Simulation summary

At the PBEsol (partly with r2SCAN force constants) + T-matrix and Boltzmann transport level, Cl on N's site in wurtzite AlN in P63mc (neutral, Cl relaxed off the site, averaged over directions) (remark: the same calculation in r2SCAN missed its lab check; the change in the bonds probably reaches beyond the atoms calculated) shows a kL (300 K, defect conc. 1e17 cm⁻³) of 310 W/m·K, a lattice component of the thermal conductivity at 300 K with 1 × 10¹⁸ defects per cm³ of 291 W/m·K, a phonon thermal conductivity at 300 K and a defect density of 1 × 10¹⁹ cm⁻³ of 212 W/m·K and a κL at 300 K with 1 × 10²⁰ defects/cm³ of 83.7 W/m·K.
At the transition-state theory on optB88-vdW//r2SCAN+rVV10 level, the reaction Hf(NEtMe)4 → Hf(NEtMe)3* + NEtMe* (Hf(NEtMe)4 = tetrakis(ethylmethylamido)hafnium) at a full inhibitor layer of bis(dimethylamino)dimethylsilane (bound by SiMe2(NMe2)2 → SiC6H17N2* + ½ H2; 1.9 per nm²) on bare Ru(0001) (1.57 nm² cell, gas at 10 Pa) (remark: not checked against measurements; a product has no bond to the surface, and might desorb; an unconfirmed saddle; other bonds change too; the inhibitors move aside, over an unknown barrier; the product can fall back, so it assumes a further step that takes 1 s; with estimated vibrations) shows a log10 of net reaction events per site per second at 150 °C, disregarding competing reactions of -32.1, a log10 of net reaction events per site per second at 250 °C, disregarding competing reactions of -28.4 and a log10 of net reaction events per site per second at 350 °C, disregarding competing reactions of -27.0.
According to LAK on r2SCAN geometries, an O atom (bonded to 2 In, 1 Ga and 1 Zn; 3.31 Å from the defect) at interstitial H (charge -1; as a hydroxyl; nearest metals Ga at 2.4 Å, Ga at 2.4 Å, In at 2.6 Å, In at 2.6 Å and Ga at 3.0 Å) in amorphous InGaZnO_x (In/Ga/Zn molar ratio 1/3/2) (remark: such values missed their lab check; a learned potential made the glass; it may ionize in a larger cell; metals trap two of the electrons, and in HSE06 such forms are almost never as stable as charge +1) has a ¹⁷O NMR quadrupolar coupling parameter C_Q of 3.92 MHz.
According to vdW-DF2, MeNH2 adsorbed on bare Ir(111) (coverage 0.98 per nm², intact) has a shortest N-Ir bond length between adsorbate and surface of 2.25 Å.
At the r2SCAN-D4//ωB97X-D3(BJ) level, the gas-phase ion-pair formation e⁻ + TiCpF3 → TiCpF2⁺ + F⁻ + e⁻ (remark: not checked against measurements) shows a thermodynamic threshold energy at 0 K of 9.85 eV.
At the harmonic transition-state theory on optB88-vdW//rev-vdW-DF2 level, the reaction Si2H6* + Cl* → SiH3SiH2* + HCl* on Mo/Si-terminated tetragonal MoSi2(110) (remark: the same calculation in rev-vdW-DF2 missed its lab check on barriers; an adsorbate has partly split) shows a log10 k_fwd (s⁻¹ per site, unit coverages) at 200 °C of 0.9, a log10 k_fwd (s⁻¹ per site, unit coverages) at 300 °C of 3.0, a log10 k_fwd (s⁻¹ per site, unit coverages) at 400 °C of 4.5 and a log10 kb (s⁻¹ per site, unit coverages) at 300 °C of 11.1.
At the r2SCAN meta-GGA level, interstitial H in amorphous In-Ga-Zn oxide (In:Ga:Zn = 1:1:2) (charge 0, with H bonded to Zn at 1.76 Å, and 2.31 Å from the nearest O) (remark: a learned potential made the glass) shows a Bader charge of the hydrogen atom of -0.15 e.
At the r2SCAN meta-GGA level, the Σ9 (111)/(-1-15)[1-10] asymmetric tilt grain boundary in bcc Ta (remark: not checked against measurements) shows a bulk W_sep on the GB planes of 5.83 J m⁻².
According to harmonic transition-state theory on RPBE//rev-vdW-DF2, the loss of one H atom from adsorbed CH2OH to the Ni/Si-terminated NiSi(111) surface, leaving HCHO* and H* has a decadic logarithm of the forward rate coefficient in s⁻¹ at 200 °C of 9.5, a decadic logarithm of the forward rate coefficient in s⁻¹ at 300 °C of 10.1, a decadic logarithm of the forward rate coefficient in s⁻¹ at 400 °C of 10.5 and a log10 kb (s⁻¹ per site, unit coverages) at 300 °C of 0.7.
At the r2SCAN+rVV10 level, the reaction CH3* + H* → CH4(g) (recombinative desorption) at the two atoms of one dimer (In-CH3 and P-H) on otherwise clean InP(001)-2×4 with mixed dimers (2.77 nm² cell) shows a zero-point energy correction to the activation energy of -0.09 eV and a ZPE(separated products) − ZPE(initial state) of 0.04 eV.
According to r2SCAN+rVV10//rev-vdW-DF2, the reaction Ru(chd)(CO)3* → Ru(cyclo[CH2CHCHCHCHCH])(CO)3* + H* on Al-terminated RuAl(100) (chd: 1,3-cyclohexadiene) (remark: the same calculation in rev-vdW-DF2 missed its lab check; an adsorbed state has a lower form, perhaps behind a barrier; the barrier may be too low, as DFT didn't follow the whole path) has a forward activation barrier from the adsorbed reactant of 0.71 eV.
At the DFT (PBEsol) level, H at the Cu(111)/Al-terminated wurtzite AlN(0001) coincidence interface (one solute atom per 0.72 nm², matched at 13:9 surface cells, rotated by 13.9°, AlN strained by -2.2% and -2.2%) (remark: not checked against measurements; an idealized interface, with no sites tried inside the AlN) shows an E_seg at the most stable segregation site, relative to an interstitial site in bulk Cu (negative if bound) of -0.27 eV.